We ran rev-vdW-DF2//r²SCAN+rVV10 on the reaction Ru(dmbd)(CO)3 → Ru(dmbd)(CO)3* (between the inhibitors; Ru(dmbd)(CO)3 = tricarbonyl(2,3-dimethylbutadiene)ruthenium) at a full inhibitor layer of pyridine (bound by pyridine → pyridine*; 2.5 per nm²) on bare Ru(0001) (1.57 nm² cell) (remark: not checked against measurements; other bonds change too; the inhibitors move aside, over an unknown barrier) and found that its energy of the adsorbed products relative to the separated reactants is -2.25 eV.
When the reaction MoCp2Cl2* + B* → MoCp2Cl* + BCl* on Mo(110) is calculated with rev-vdW-DF2 (remark: this method puts whole depositions too far uphill), the ΔE_rxn (species adsorbed separately) is -2.58 eV.